Simulation summary

| Formula | Space group | Theory | Result |
|---|---|---|---|
| Rb₃Tl₃ZnF₈ | R-3m | DFT-r2SCAN | field gradient Vzz (Rb) 7.70 ×10²¹ V/m²; field gradient's asymmetry (Rb) 0.61; quadrupole coupling size (Rb) 24.9 MHz; highest NQR line (Rb) 13.2 MHz; field gradient Vzz (Tl) 11.9 ×10²¹ V/m²; field gradient's asymmetry (Tl) 0.49 |
| CuFeRhS₄ | P4₁22 | DFT-r2SCAN | field gradient Vzz (Cu) -0.68 ×10²¹ V/m²; field gradient's asymmetry (Cu) 0.67; quadrupole coupling size (Cu) 3.61 MHz; highest NQR line (Cu) 1.93 MHz; field gradient Vzz (Fe) -13.3 ×10²¹ V/m²; field gradient's asymmetry (Fe) 0.01 |
| Ca₃Ag₂Sn₃ | Cmcm | DFT-r2SCAN | field gradient Vzz (Ag) 6.06 ×10²¹ V/m²; field gradient's asymmetry (Ag) 0.57 |
| LaSc₂MgAu₄ | R-3m | DFT-r2SCAN | field gradient Vzz (La) -6.21 ×10²¹ V/m²; field gradient's asymmetry (La) 0.00; quadrupole coupling size (La) 30.9 MHz; highest NQR line (La) 6.63 MHz; field gradient Vzz (Sc) 4.31 ×10²¹ V/m²; field gradient's asymmetry (Sc) 0.00 |